HfZr3C2 [P-3m1] / r²SCAN / net magnetic moment: 0.00 μB per atom
Cu2SiO4 [I-42m] / r²SCAN / net magnetic moment: 0.00 μB per atom
N2TaZn [Immm, #71] / r²SCAN / net magnetic moment: 0.00 μB per atom
SrInGaO4 [Pmn21] / r²SCAN / net magnetic moment: 0.00 μB per atom